Computed values

We ran PBEsol on tetragonal AuMg₄ [I4/mmm] and found that its electronic density of states near the Fermi level (within about 0.2 eV) is 0.347 states/eV per atom.